* LaIr4Ge6 (I-42m), (001) surface, 13.4 Å film: DFT (LDA) DOS near EF (about ±0.2 eV) 0.498 states/eV per atom
* (110) orthorhombic Ag-Cu-Al compound Ag₂Cu₃Al₈ surface (Cmmm, #65), 20.5 Å thin film: OFR2 DOS near EF (about ±0.2 eV) 0.279 states/eV per atom